At the r2SCAN meta-GGA level, rhombohedral ZnInPS (No. 160) shows a conduction-band effective mass of 0.16 m₀.